r²SCAN+rVV10 predicts that Tl2PmP2S7 in C2/m has a minimum phosphorus–sulfur bond distance d_min of 2.00 Å, a minimum promethium–sulfur bond distance d_min of 2.84 Å and a minimum thallium–sulfur bond distance d_min of 3.16 Å.

r2SCAN meta-GGA gives Yb3Cu4Ge4 in Immm a minimum copper–germanium bond distance d_min of 2.47 Å and a minimum ytterbium–germanium bond distance d_min of 2.94 Å.

r2SCAN meta-GGA predicts that NbNi₆Ge in P-6m2, hexagonal has a closest Ni–Ni contact distance of 2.45 Å, a minimum niobium–nickel bond distance d_min of 2.53 Å and a minimum nickel–germanium bond distance d_min of 2.53 Å.

r2SCAN meta-GGA predicts that Zr4CuSb7 in P4bm has a minimum copper–antimony bond distance d_min of 2.60 Å and a minimum zirconium–antimony bond distance d_min of 2.96 Å.

r²SCAN+rVV10 predicts that AcHTe in P-6m2, hexagonal has a minimum actinium–hydrogen bond distance d_min of 2.53 Å and a minimum actinium–tellurium bond distance d_min of 3.41 Å.

r2SCAN meta-GGA predicts that Co2Pt7 in Fmmm has a minimum cobalt–platinum bond distance d_min of 2.64 Å and a closest Pt–Pt contact distance of 2.69 Å.

r2SCAN meta-GGA predicts that pyrochlore Hg₂Ru₂O₇ has a minimum ruthenium–oxygen bond distance d_min of 1.93 Å and a minimum mercury–oxygen bond distance d_min of 2.21 Å.

r2SCAN meta-GGA predicts that Ra₂YPtO₆ in Fm-3m, cubic has a minimum platinum–oxygen bond distance d_min of 2.00 Å, a minimum yttrium–oxygen bond distance d_min of 2.23 Å and a minimum radium–oxygen bond distance d_min of 2.99 Å.

r²SCAN+rVV10 gives C₁₁H₁₃ClN₂O in P-1, triclinic a minimum hydrogen–oxygen bond distance d_min of 1.01 Å, a minimum hydrogen–nitrogen bond distance d_min of 1.04 Å, a minimum carbon–hydrogen bond distance d_min of 1.08 Å, a minimum carbon–oxygen bond distance d_min of 1.31 Å, a minimum carbon–nitrogen bond distance d_min of 1.34 Å and a closest C–C contact distance of 1.39 Å.

r2SCAN meta-GGA gives calcium diazenide in C2/c, monoclinic a closest N–N contact distance of 1.25 Å and a minimum calcium–nitrogen bond distance d_min of 2.31 Å.

r2SCAN meta-GGA gives TaCoNi₁₄ in Amm2, orthorhombic a closest Ni–Ni contact distance of 2.46 Å, a minimum cobalt–nickel bond distance d_min of 2.47 Å and a minimum tantalum–nickel bond distance d_min of 2.49 Å.

r²SCAN+rVV10 predicts that C₅H₇Cl₂N₅O in Pnma, orthorhombic has a minimum hydrogen–nitrogen bond distance d_min of 1.02 Å, a minimum carbon–hydrogen bond distance d_min of 1.08 Å, a minimum carbon–oxygen bond distance d_min of 1.22 Å, a minimum carbon–nitrogen bond distance d_min of 1.31 Å, a closest C–C contact distance of 1.37 Å and a minimum hydrogen–chlorine bond distance d_min of 2.00 Å.